Calculated properties

Ca2O7Ru2 (#141) / r2SCAN+rVV10 / average DOS within approximately ±0.4 eV of the Fermi level: 0.643 states/eV per atom
In2Pd7Sr3 (#12) / HSE06 hybrid DFT / average DOS within approximately ±0.4 eV of the Fermi level: 0.350 states/eV per atom